First-principles data

PBE0-D3(BJ) on r2SCAN+rVV10 geometries run on Si2N2O (amorphous), reaction Si-N + HCl → Si-Cl + H-N of one molecule with one Si-N bond, for a single 1.73 Å bond selected for its low transition-state energy, attacked Si coordinated by 1 O and 3 N, leaving N by 3 Si at 93° and 156° to that bond (remark: not checked against measurements; a learned potential made the glass) finished: pre-reactive complex energy relative to the separated reactants (free molecule and empty glass) = 0.19 eV
HSE06 run on missing Si atom close to the Si3N4/Si(001) heterointerface, site with 4 bonded Si neighbours, 2.5 Å into Si from interface 1 (remark: one site in one model; the carrier is trapped on other atoms nearby; its rebonding leaves an atom further out short of a bond) finished: integrated spin density in charge state +1 = 1 Bohr magnetons, minimum Si–Si distance across the vacancy (q = +1) = 2.50 Å, maximum Hirshfeld spin moment on a single atom (Si), charge state +1 = 0.56 Bohr magnetons
PBEsol run on α-cristobalite SiO2(101) with 4.9 single silanols per nm², band of the antisymmetric Mo-Cl stretch of Cl bonded to Mo (one mode per cell) at the reacting site before the step O-MoCl4* + SiH4 → O-MoHCl3* + SiH3Cl (earlier: MoCl5 binds at O-H and loses Cl as HCl), 1.6 nm² cell (remark: such values missed their lab check in r2SCAN+rVV10) finished: band position (harmonic approximation) = 435 cm-1
LAK ΔSCF on r2SCAN geometries run on non-crystalline In–Ga–Zn oxide with [In]:[Ga]:[Zn] = 2:1:3, Zn atom (neighbours O at 1.96, 2.04, 2.04 and 2.05 Å; nearest metal In at 3.07 Å; 2.5 Å from the defect) at interstitial H (charge +1; as a hydroxyl; nearest metals Zn at 2.5 Å, Zn at 2.5 Å, Zn at 2.6 Å, In at 2.7 Å and In at 3.2 Å) (remark: not checked against measurements; a learned potential made the glass; includes a lasting rearrangement of the glass; without the cell's charged background, about 0.2 eV higher per unit of positive charge) finished: Zn 2p XPS binding energy shift vs. the mean over Zn atoms in the defect-free film = 0.61 eV
ωB97M-V/SMD//B3LYP-D4 run on splitting of the Si–N linkage of Si(OSiH3)(NH2)2-NHSiH3 (a molecular model of silicon oxynitride) by the H2F3⁻ anion in aqueous media, 3 added explicit waters, c(etchant) = 1 mol/L, along the associative path (remark: this method missed its lab check) finished: electronic energy of the third intermediate (an adduct) with respect to the isolated reactants = -185.4 kJ mol⁻¹, electronic energy of TS4 (H transfer) relative to the separated reactants = -137.0 kJ mol⁻¹, ΔE(INT4, adduct) vs. separated reactants = -147.2 kJ mol⁻¹, fifth transition-state electronic energy relative to separated reactants (H-transfer step) = -130.0 kJ mol⁻¹, electronic energy of INT5 (adduct) relative to the isolated reactants = -151.6 kJ mol⁻¹, ΔE_TS6 vs. isolated reactants, Si-N scission = -125.3 kJ mol⁻¹
rev-vdW-DF2 run on hydrogen ingress at the stepped (211) face of rhodium, 15.5 at./nm² of adsorbed H (11 per simulation cell), weakest-bound atom migrating from the shallower (≤ 2.15 Å) to the deeper (2.15–4.3 Å) subsurface region, most stable site in each, others as surface spectators (remark: not checked against measurements) finished: zero-point-exclusive overall barrier height = 0.44 eV, ΔZPE‡ = 0.07 eV, ν_0(300 °C) = 6.5e+12 s⁻¹
r2SCAN run on non-crystalline In–Ga–Zn oxide with [In]:[Ga]:[Zn] = 3:2:1, O atom (bonded to 2 Ga and 1 Zn; 2.86 Å from the defect) at interstitial H (charge -1; as H on metal; nearest metals Zn at 1.7 Å, Zn at 1.8 Å, Ga at 3.1 Å, Zn at 3.1 Å and Ga at 3.2 Å) (remark: not checked against measurements; a learned potential made the glass; usually not the lowest form at this charge; without the cell's charged background, about 0.2 eV higher per unit of positive charge; with the core hole its sign may differ) finished: O 1s binding energy shift in the initial-state approximation, relative to the O mean in the pristine film = 0.14 eV, ΔE_B(O 1s, initial state) with respect to the same site in the defect-free cell = -0.16 eV
optB88-vdW on rev-vdW-DF2 geometries run on bare Ni(111) substrate, ordered monolayer of the thiol C11H22S (R-SH → RS* + ½ H2, R = undec-10-enyl), coverage 5.5 molecules nm⁻², 2 per surface cell (remark: not checked against measurements; noisy by about 0.05 eV) finished: WF of the uncoated surface = 5.39 eV
ωB97M-V//ωB97X-D3(BJ) run on gas-phase protolysis Cu(P(CH3)3)(acac) + HCl → Cu(P(CH3)3)Cl + Hacac, Hacac: acetylacetone (enol), acac: acetylacetonate finished: κ_Eckart (highest TS, 100 °C) = 1, κ_Eckart (highest TS, 200 °C) = 1, κ_Eckart (highest TS, 300 °C) = 1, κ_Eckart (highest TS, 400 °C) = 1
r2SCAN+rVV10 run on ferroelectric o-phase (Pca21) ZrO2 (001) layer between two grounded Ti-terminated TiN (111) contacts, 8 cation planes thick, rock-salt TiN strained to fit the film, abrupt single-domain model, polarization counted from cubic fluorite, with 1/2 O removed and 1/2 N added for each outermost cation at its top interface (remark: not checked against measurements; a band edge is near the Fermi level in r2SCAN+rVV10, so carriers may spill into the film; electrons in the film probably pin an interface's barrier; such voltages were far off in lab checks, mostly with the wrong sign) finished: top-minus-bottom electron barrier asymmetry at D = 0, expressed as a voltage = 0.04 V
rev-vdW-DF2 run on Si(100)-(2×1), with one H on each dimer atom, band of the antisymmetric deformation of CH3 bonded to C (12 modes per cell) at the reacting site after the step Si-H* + Mo(NtBu)2(NMe2)2 → Si-Mo(NtBu)2(NMe2)* + HNMe2, 1.2 nm² cell (remark: the product may have lower forms) finished: harmonic band position averaged over modes with intensities as weights = 1435 cm-1
r2SCAN run on Mo2C in Pbcn, interstitial vanadium diffusion, a < c < b (remark: not checked against measurements) finished: activation energy for migration in the [001] direction = 1.03 eV, barrier to long-range 3D migration = 1.53 eV, highest saddle-point energy along the V diffusion path relative to bulk V = 4.99 eV